Crystal  Space group  System  Functional  Remark  pre-logarithmic factor of the dislocation elastic energy [eV/Å]  Dislocation excess volume per unit length (average of Cd and Te cores) [Å³/Å]
CdTe  F-43m  90° Shockley partial, Burgers vector 1/6⟨112⟩, line along ⟨110⟩, glide plane (111), core structure: glide set, unreconstructed, dipole array with cores 22 Å apart  r²SCAN  not checked against measurements  0.078  1.0